Task: estimate the G0W0@ωB97X-D3(BJ)//ωB97X-D3(BJ) result for gaseous TaO(NH2)3 (name: triamidooxotantalum) (remark: not checked against measurements).
Answer: IE of occupied level 7, numbered from the top with degenerate levels merged 16.5 eV, IE of occupied level 8, numbered from the top with degenerate levels merged 26.0 eV and IE of occupied level 9, numbered from the top with degenerate levels merged 26.4 eV